First-principles data

[r²SCAN] Fe₃CoNi₄B₄ [No. 38]: formation enthalpy = -0.22 eV/atom
[r²SCAN] Hf₂PtNiGe₂ [No. 115], substitutional Ag on the Ni site (Ag_Ni), on 1 of 4 sublattice sites (remark: doubtful): M_tot per cell = 0.144 μ_B, maximum spin magnetic moment on a single atom = 0.017 μ_B
[optB88-vdW] MoGeSi [No. 107], (110) surface, 9.2 Å thick film (remark: doubtful: it includes the strain energy of another functional's geometry): surface formation energy = 1.95 J m⁻²
[PBE0@PBE] Si₃GeSn₂ [No. 119], (100) surface, hydrogen-terminated film, 6.2 Å thick: computed energy gap = 2.34 eV
[PBEsol] B2 CoAl, (110) surface, 10.0 Å thick film: workfunction = 4.96 eV
[PBE] YNb₆Sn₆ [No. 191], substitutional Al on the Sn site (Al_Sn) (site 2 of 3), 16.7% Al-doped: cell parameter a = 5.765 Å, c-axis length = 9.593 Å, average of the 6 shortest interatomic distances from the doping site = 2.888 Å, ΔV_atom/V_atom = -1.245 %
[PBE] HfCu [Pm-3m], (110) surface, 9.0 Å film (remark: doubtful: it includes the strain energy of another functional's geometry): surface formation energy = 1.75 J m⁻²
[PBEsol] Cd2SeTe [P3m1], (11-20) surface, 8.8 Å film: E_vac − E_CBM = 3.94 eV
[TPSS] SiSn [No. 8], substitutional In on the Si site (In_Si) (site 5 of 5), on 1 of 15 sublattice sites (remark: doubtful: it includes the strain energy of another functional's geometry): substitution energy = 0.34 eV
[SevenNet-l3i5 (machine-learned potential)] NbW₂C₂N [No. 156], neutral W monovacancy (V_W) (next to 3 C and 3 N), relative to the pure elements, supercell of 24 atoms: energy of formation = 2.81 eV
[PBE+D3(BJ)] AlCl₃ [No. 12], isolated sheet, 2 monolayers: directional harmonic mean hole mass ⟨1/m_h*⟩⁻¹ = 1.853 m₀
[r2SCAN+D4] MgZn₂O₃ [No. 156], neutral Zn self-interstitial (Znᵢ), +0.75% biaxial strain in the (0001) plane (cubic {111}), 24-atom supercell, referenced to the pure elements (remark: doubtful: it includes the strain energy of another functional's geometry): energy of formation = 3.77 eV
[PBEsol] HfC, (110) surface slab, ~10 Å thick, outermost Hf replaced by Nb: workfunction = 4.34 eV
[PBE] Al2AsSb [R3m], Te substituting for Sb, 1 in 7: cell parameter a = 4.235 Å, c-axis length = 20.78 Å, average of the 4 shortest interatomic distances from the doping site = 2.738 Å, ΔV_atom/V_atom = 0.271 %
[MACE-MPA-0 (machine-learned potential)] Si₂CN₄ [No. 41], (100) surface, 11.0 Å thick film: surface formation energy = 1.24 J m⁻²
[PBE] CuInO₂ [No. 160], (112̄0) surface, 5.2 Å thick film: average nearest-neighbor distance = 1.960 Å, film thickness (nucleus to nucleus) = 3.594 Å, shortest nearest-neighbor distance = 1.855 Å